Calculations on BaBe<sub>2</sub>V<sub>2</sub>O<sub>8</sub> (P-1, triclinic) with r2SCAN+rVV10 yield a bulk elastic modulus of 77 GPa. Calculations on γ-TeO2 (P212121) with DD-RSH-CAM with spin-orbit coupling yield an offset of the lowest direct gap above the band gap calculated with DD-RSH-CAM of 0.35 eV. Calculations on Fe<sub>3</sub>Cr<sub>3</sub>O<sub>8</sub> (Pmma, orthorhombic) (transition: Curie) with r2SCAN+U fit to orders yield a paramagnetic Curie temperature θ<sub>p</sub> by total-energy mapping of magnetic orders of -329 K. Calculations on Ba<sub>3</sub>Y<sub>2</sub>O<sub>6</sub> (I4/mmm, tetragonal) with DFT-HSE06 yield a calculated E<sub>g</sub> of 3.99 eV. With DFT-r2SCAN, we obtain for LiFeO(SO<sub>4</sub>) (P-1, triclinic) a calculated density of 3.33 g cm⁻³ and a cohesive energy of the solid of 4.64 eV/atom. With DFT-r2SCAN, we obtain for SiTeS (R-3) a calculated density of 2.98 g cm⁻³, an energy above the convex hull of competing phases of 35 meV atom⁻¹ and a cohesive energy of the solid of 3.69 eV/atom. Calculations on Cs<sub>4</sub>MoO<sub>4</sub>(O<sub>2</sub>) (C2, monoclinic) with DFT-r2SCAN yield a formation energy per atom of -1.83 eV/atom. With DFT-r2SCAN, we obtain for SrRh<sub>4</sub>SnAs<sub>2</sub> (P4/mmm, tetragonal) (ISPIN = 1) a bulk elastic modulus of 102 GPa. With DFT-r2SCAN, we obtain for Li3SnBi2 (I41/amd) a formation energy per atom of -0.35 eV/atom. With DFT-r2SCAN, we obtain for K<sub>2</sub>C<sub>2</sub>O<sub>5</sub> (dipotassium dicarbonate) (P1, triclinic) a magnetization M of 0.00 μ_B/atom. With r2SCAN+U, we obtain for CoMoCl<sub>5</sub> (C2/m, monoclinic) a max. atomic moment of 2.65 Bohr magnetons, a magnetization of 0.00 T and an energy gain of the FM state over the most stable alternative spin configuration of -8 meV per magnetic atom. Calculations on FeMoO4 (P-1) with r2SCAN+U yield a max. atomic moment of 3.39 Bohr magnetons, a magnetization of 0.00 T and an energy gain of the FM state over the most stable alternative spin configuration of -8 meV per magnetic atom. With DFT-r2SCAN, we obtain for Th4Pa3Re3 (P63mc) a formation energy per atom of -0.04 eV/atom. With r2SCAN+U, we obtain for Ni9O8F2 (C2/m) (remark: the magnetic order is undecided) a magnetization of 0.00 T and an energy gain of the FM state over the most stable alternative spin configuration of -90 meV per magnetic atom. With DFT-r2SCAN, we obtain for Al2Ti2O7 (Cm) a calculated E<sub>g</sub>^dir of 3.27 eV. Calculations on Sc<sub>3</sub>As<sub>2</sub> (R-3, rhombohedral) with DFT-r2SCAN yield a magnetization M of 0.20 μ_B/atom. Calculations on Zr<sub>4</sub>Re<sub>7</sub>Si<sub>6</sub> (Im-3m, cubic) (ISPIN = 1) with DFT-r2SCAN yield a formation energy per atom of -0.52 eV/atom. Calculations on Fe<sub>2</sub>O<sub>3</sub> (diiron trioxide) (P-1, triclinic) with r2SCAN+U yield a formation energy per atom of -1.64 eV/atom. When Fe2O3 (haematite, R-3c) is measured, the formation enthalpy is -824.2 kJ/mol (298.15 K). With DFT-r2SCAN, we obtain for GdMg<sub>3</sub>Rh<sub>5</sub>B (P2/m, monoclinic) a max. atomic moment of 7.04 Bohr magnetons, a magnetization of 0.00 T, a magnitude of the spin polarisation of the Fermi-level density of states of 0.0 % and an energy gain of the FM state over the most stable alternative spin configuration of -1 meV per magnetic atom. Calculations on Li<sub>2</sub>BaHfGe<sub>2</sub>O<sub>8</sub> (P-3, trigonal) with DFT-HSE06 yield a calculated E<sub>g</sub>^dir of 5.65 eV, a calculated density of 5.77 g cm⁻³ and an energy above the convex hull of competing phases of 17 meV atom⁻¹. Calculations on Na2ZnCoO4 (Pc) with DFT-r2SCAN yield an average volume per atom of 13.4 A^3/atom. Calculations on NaLaNiRuO<sub>6</sub> (C2/c, monoclinic) with r2SCAN+U yield a formation energy per atom of -1.97 eV/atom. With r2SCAN+rVV10, we obtain for BeAlB (F-43m, cubic) a calculated density of 2.57 g cm⁻³, an energy above the convex hull of competing phases of -34 meV atom⁻¹ and a cohesive energy of the solid of 4.73 eV/atom. Calculations on Ba<sub>2</sub>CuAgBi<sub>2</sub> (P-6m2, hexagonal) with DFT-HSE06 yield a magnetization M of 0.00 μ_B/atom. Calculations on SnGe4Te5 (R3m) with r2SCAN+rVV10 yield a magnetization M of 0.00 μ_B/atom. With DFT-r2SCAN, we obtain for K<sub>3</sub>Ag<sub>3</sub>Sb<sub>2</sub> (R-3m, rhombohedral) a calculated density of 4.57 g cm⁻³, an energy above the convex hull of competing phases of -30 meV atom⁻¹ and a cohesive energy of the solid of 2.46 eV/atom. With r2SCAN+U, we obtain for Sr2MnTeO6 (I4/m) a calculated E<sub>g</sub>^dir of 1.69 eV. Calculations on MgWOs2 (Fm-3m) with DFT-r2SCAN yield a bulk elastic modulus of 281 GPa. Calculations on CNSeI (Pnma, orthorhombic) with r2SCAN+D4 yield a formation energy per atom of 0.48 eV/atom. With DFT-r2SCAN, we obtain for WIrPt<sub>2</sub> (Pmmn, orthorhombic) a calculated density of 21.23 g cm⁻³, an energy above the convex hull of competing phases of 89 meV atom⁻¹, a cohesive energy of the solid of 6.85 eV/atom and a total density of states (TDOS) at E<sub>F</sub> of 0.72 per eV per atom. Calculations on Cs<sub>3</sub>Mo<sub>2</sub>Br<sub>9</sub> (R3m, rhombohedral) with DFT-r2SCAN yield a magnetization M of 0.43 μ_B/atom. Calculations on N₂NdSm (R3̄m) with r2SCAN+rVV10 (remark: 4f moments left out) yield a magnetization M of 0.00 μ_B/atom.